| compound | space group | system | method | near-Fermi-level density of states (DOS, window half-width ≈ 0.4 eV) [states/eV per atom] |
|---|---|---|---|---|
| La2Rh3AuGa4 | P-4m2 | neutral Rh vacancy (4-fold site), 30-atom cell | GGA-PBEsol | 0.692 |
| Y4CNSe2 | P2/m, No. 10 | neutral Y_i, 32-site supercell | HSE | 0.238 |
| Sr3AuSn3 | P-1 | neutral Sr vacancy (7-fold site), 28-atom cell | EV93 | 0.402 |
| VIrO5 | C2/c, No. 15 | neutral v_O (site 2 of 3), 28-site supercell | v2-sregTM | 0.440 |